Calculated properties

We ran r2SCAN on Cu on Si's site in 4H-SiC (P63mc) (on the hexagonal site of Si, net spin 1 μB at charge -2 and 0 μB at charge -3) (remark: such values missed their lab check) and found that its lattice relaxation energy in charge state -2, starting from the relaxed structure of charge state -3 is 0.23 eV, its S (q = -2, from the q = -3 geometry) is 2.9, its ħω_eff, charge state q = -2, along the -2/-3 configuration coordinate is 64 meV, its lattice relaxation energy in charge state -3, starting from the relaxed structure of charge state -2 is 0.23 eV, its S (q = -3, from the q = -2 geometry) is 2.9 and its ħω_eff, charge state q = -3, along the -2/-3 configuration coordinate is 66 meV. When a native gallium interstitial ($\mathrm{Ga_{i}}$) in beta-Ga$_{2}$O$_{3}$ (C2/m, No. 12) (μ$_{tot}$(q = +2) = 1 μB, μ$_{tot}$(q = +1) = 0 μB) is calculated with HSE06 (remark: one charge is never the lowest (negative U); such values missed their lab check), the lattice relaxation energy in charge state +2, starting from the relaxed structure of charge state +1 is 1.29 eV, the S (q = +2, from the q = +1 geometry) is 35, the ħω_eff, charge state q = +2, along the +2/+1 configuration coordinate is 32 meV and the ħω_eff, charge state q = +1, along the +2/+1 configuration coordinate is 34 meV. We ran HSE06 on Te on O's site in monoclinic ZrO2 (P21/c) (on the O site with 3 Zr neighbours at a mean 2.09 Å, net spin 0 μB at charge 0 and 1 μB at charge -1) (remark: from an extrapolated curve; such values missed their lab check) and found that its lattice relaxation energy in charge state -1, starting from the relaxed structure of charge state 0 is 0.65 eV and its S (q = -1, from the q = 0 geometry) is 14. We ran r2SCAN on phosphorus replacing nitrogen ($\mathrm{P_{N}}$) in wurtzite GaN (P6$_{3}$mc, No. 186) (μ$_{tot}$(q = +1) = 1 μB, μ$_{tot}$(q = 0) = 0 μB) (remark: one charge would lose its carrier to a band; depends on the cell's size; such values missed their lab check) and found that its lattice relaxation energy in charge state +1, starting from the relaxed structure of charge state 0 is 0.19 eV, its S (q = +1, from the q = 0 geometry) is 3.1, its ħω_eff, charge state q = +1, along the +1/0 configuration coordinate is 28 meV, its lattice relaxation energy in charge state 0, starting from the relaxed structure of charge state +1 is 0.22 eV, its S (q = 0, from the q = +1 geometry) is 3.5 and its ħω_eff, charge state q = 0, along the +1/0 configuration coordinate is 38 meV. When the gold interstitial ($\mathrm{Au_{i}}$) in diamond cubic Si (μ$_{tot}$(q = +1) = 0 μB, μ$_{tot}$(q = 0) = 1 μB) is calculated with r2SCAN (remark: one charge is never the lowest (negative U); from an extrapolated curve; such values missed their lab check), the lattice relaxation energy in charge state 0, starting from the relaxed structure of charge state +1 is 0.12 eV. We ran r2SCAN on the hydrogen interstitial ($\mathrm{H_{i}}$) in α-quartz SiO$_{2}$ (P3$_{2}$21, No. 154) (μ$_{tot}$(q = +1) = 0 μB, μ$_{tot}$(q = 0) = 1 μB) (remark: a lower electronic state was found; one charge is never the lowest (negative U); from an extrapolated curve; such values missed their lab check) and found that its lattice relaxation energy in charge state 0, starting from the relaxed structure of charge state +1 is 3.94 eV. We ran HSE06 on the gold interstitial ($\mathrm{Au_{i}}$) in monoclinic HfO$_{2}$ (μ$_{tot}$(q = 0) = 1 μB, μ$_{tot}$(q = -1) = 0 μB) (remark: one charge is never the lowest (negative U); such values missed their lab check) and found that its lattice relaxation energy in charge state 0, starting from the relaxed structure of charge state -1 is 1.62 eV and its lattice relaxation energy in charge state -1, starting from the relaxed structure of charge state 0 is 1.19 eV. When the fluorine interstitial complexed with a silicon vacancy ($\mathrm{F_{i}}$–$\mathrm{V_{Si}}$) in zinc-blende Si$_{0.5}$Ge$_{0.5}$ (ordered-alloy cell, N↑ − N↓ equivalent to 2 μB with defect charge -1 and 1 μB with defect charge -2) is calculated with HSE06 (remark: the same atoms are lower as another defect; the spin is unsure; such values missed their lab check), the lattice relaxation energy in charge state -1, starting from the relaxed structure of charge state -2 is 0.16 eV, the S (q = -1, from the q = -2 geometry) is 12, the ħω_eff, charge state q = -1, along the -1/-2 configuration coordinate is 14 meV, the lattice relaxation energy in charge state -2, starting from the relaxed structure of charge state -1 is 0.15 eV, the S (q = -2, from the q = -1 geometry) is 11 and the ħω_eff, charge state q = -2, along the -1/-2 configuration coordinate is 13 meV. We ran HISS on Zn on Al's site in wurtzite AlN (P63mc) (net spin 2 μB at charge +1 and 1 μB at charge 0) (remark: such values missed their lab check) and found that its lattice relaxation energy in charge state +1, starting from the relaxed structure of charge state 0 is 0.67 eV, its S (q = +1, from the q = 0 geometry) is 15, its ħω_eff, charge state q = +1, along the +1/0 configuration coordinate is 36 meV, its lattice relaxation energy in charge state 0, starting from the relaxed structure of charge state +1 is 0.89 eV, its S (q = 0, from the q = +1 geometry) is 16 and its ħω_eff, charge state q = 0, along the +1/0 configuration coordinate is 48 meV. We ran HISS on palladium replacing zinc ($\mathrm{Pd_{Zn}}$) in wurtzite ZnO (μ$_{tot}$(q = +2) = 2 μB, μ$_{tot}$(q = +1) = 3 μB) (remark: a lower electronic state was found; from an extrapolated curve; such values missed their lab check) and found that its lattice relaxation energy in charge state +2, starting from the relaxed structure of charge state +1 is 1.58 eV. When selenium replacing oxygen ($\mathrm{Se_{O}}$) in ZnGaInO$_{4}$ (P2/m, No. 10) (cation-ordered structure, O site coordinated by 1 Ga + 3 In, average distance 2.15 Å, total magnetic moment 1 μB for q = +1 and 0 μB for q = 0, metastable configuration for q = +1) is calculated with HSE06 (remark: one charge is never the lowest (negative U); such values missed their lab check), the lattice relaxation energy in charge state +1, starting from the relaxed structure of charge state 0 is 0.72 eV, the S (q = +1, from the q = 0 geometry) is 24, the ħω_eff, charge state q = +1, along the +1/0 configuration coordinate is 22 meV, the lattice relaxation energy in charge state 0, starting from the relaxed structure of charge state +1 is 0.97 eV, the S (q = 0, from the q = +1 geometry) is 31 and the ħω_eff, charge state q = 0, along the +1/0 configuration coordinate is 27 meV. When Sb on Si's site in beta-Si3N4 (P63/m) (net spin 0 μB at charge -1 and 1 μB at charge -2) is calculated with r2SCAN (remark: it has rearranged away from the named sites; such values missed their lab check), the lattice relaxation energy in charge state -1, starting from the relaxed structure of charge state -2 is 1.03 eV, the S (q = -1, from the q = -2 geometry) is 23, the ħω_eff, charge state q = -1, along the -1/-2 configuration coordinate is 38 meV, the lattice relaxation energy in charge state -2, starting from the relaxed structure of charge state -1 is 0.96 eV, the S (q = -2, from the q = -1 geometry) is 25 and the ħω_eff, charge state q = -2, along the -1/-2 configuration coordinate is 32 meV. When a silicon vacancy ($\mathrm{V_{Si}}$) in sinoite (Si$_{2}$N$_{2}$O) (net spin moment: 0 μB for charge 0, 1 μB for charge -1, metastable defect configuration for charge 0) is calculated with HISS (remark: a lower electronic state was found; one charge is never the lowest (negative U); such values missed their lab check), the lattice relaxation energy in charge state 0, starting from the relaxed structure of charge state -1 is 2.07 eV and the lattice relaxation energy in charge state -1, starting from the relaxed structure of charge state 0 is 2.85 eV. When a substitutional molybdenum dopant ($\mathrm{Mo_{C}}$) in cubic diamond (C) (μ$_{tot}$(q = 0) = 2 μB, μ$_{tot}$(q = -1) = 1 μB) is calculated with HISS (remark: such values missed their lab check), the lattice relaxation energy in charge state 0, starting from the relaxed structure of charge state -1 is 0.03 eV, the S (q = 0, from the q = -1 geometry) is 0.32, the ħω_eff, charge state q = 0, along the 0/-1 configuration coordinate is 84 meV, the lattice relaxation energy in charge state -1, starting from the relaxed structure of charge state 0 is 0.03 eV, the S (q = -1, from the q = 0 geometry) is 0.32 and the ħω_eff, charge state q = -1, along the 0/-1 configuration coordinate is 85 meV.